Simulation summary

Q: What does r2SCAN+rVV10 give for the (01-11) face of Sc<sub>2</sub>O<sub>2</sub>Se (P-3m1)?
A: The E<sub>vac</sub> − E<sub>VBM</sub> (slab's XC functional) is 5.05 eV and the electron affinity (EA) from the exchange-correlation functional used for the slab is 3.64 eV.

Task: estimate the r2SCAN+rVV10 result for the (20-1) face of cadmium chloride (CdCl<sub>2</sub>) (C2/m) (against: Si).
Answer: E<sub>vac</sub> − E<sub>VBM</sub> (slab's XC functional) 8.19 eV and electron affinity (EA) from the exchange-correlation functional used for the slab 4.54 eV